Co2 Ge2 Nb1 (space group No. 127)
functional: SevenNet-l3i5 (machine-learned potential)
isotropic shear modulus μ (Hill approximation): 57.01 GPa
VRH Young's modulus: 155.2 GPa
elastic constant C$_{11}$: 326.9 GPa
elastic constant C$_{12}$: 164.7 GPa
elastic constant C$_{13}$: 118.2 GPa
elastic constant C$_{33}$: 249.6 GPa

MoCo7 (space group P-6m2)
functional: MACE-MPA-0 (machine-learned potential)
isotropic shear modulus μ (Hill approximation): 99.70 GPa
VRH Young's modulus: 258.0 GPa
elastic constant C$_{11}$: 349.9 GPa
elastic constant C$_{12}$: 147.2 GPa
elastic constant C$_{13}$: 120.1 GPa
elastic constant C$_{33}$: 401.9 GPa

ZrRu3Ge2Si2 (space group Pm)
functional: MACE-MPA-0 (machine-learned potential)
isotropic shear modulus μ (Hill approximation): 39.25 GPa
VRH Young's modulus: 108.2 GPa
Voigt-Reuss-Hill Poisson ratio ν$_{VRH}$: 0.378
v$_L$ (polycrystal): 4.928 km/s
aggregate shear-wave velocity V$_S$: 2.183 km/s
θ$_D$ from the mean sound velocity: 297.3 K

LaNi2In (space group P63/mmc)
functional: SevenNet-l3i5 (machine-learned potential)
isotropic shear modulus μ (Hill approximation): 24.73 GPa
VRH Young's modulus: 66.67 GPa
ΔE (vs. Pmma phase): 61.50 meV per atom
Voigt-Reuss-Hill Poisson ratio ν$_{VRH}$: 0.348
v$_L$ (polycrystal): 3.708 km/s
aggregate shear-wave velocity V$_S$: 1.792 km/s

Rb1 Se4 Tl1 Y2 (space group No. 187)
functional: MACE-MPA-0 (machine-learned potential)
isotropic shear modulus μ (Hill approximation): 20.37 GPa
VRH Young's modulus: 51.13 GPa
elastic constant C$_{11}$: 64.74 GPa
elastic constant C$_{12}$: 20.19 GPa
elastic constant C$_{13}$: 20.10 GPa
elastic constant C$_{33}$: 63.03 GPa

Hf1 Mo2 N4 V1 (space group No. 156)
functional: PET-MAD-S 1.6 (machine-learned potential)
isotropic shear modulus μ (Hill approximation): 173.1 GPa
VRH Young's modulus: 433.8 GPa
elastic constant C$_{11}$: 442.7 GPa
elastic constant C$_{12}$: 160.0 GPa
elastic constant C$_{13}$: 221.5 GPa
elastic constant C$_{33}$: 592.4 GPa

Li2SnBr6 (space group P-31m)
functional: MACE-MPA-0+D3(BJ) (machine-learned potential)
isotropic shear modulus μ (Hill approximation): 9.27 GPa
VRH Young's modulus: 23.45 GPa
elastic constant C$_{11}$: 40.81 GPa
elastic constant C$_{12}$: 9.96 GPa
elastic constant C$_{13}$: 4.50 GPa
elastic constant C$_{33}$: 32.09 GPa

KB6 (space group Pm-3m)
functional: PET-MAD-S 1.6 (machine-learned potential)
isotropic shear modulus μ (Hill approximation): 90.94 GPa
VRH Young's modulus: 214.2 GPa
elastic constant C$_{11}$: 276.7 GPa
elastic constant C$_{12}$: 27.66 GPa
elastic constant C$_{44}$: 73.54 GPa
Voigt-Reuss-Hill Poisson ratio ν$_{VRH}$: 0.177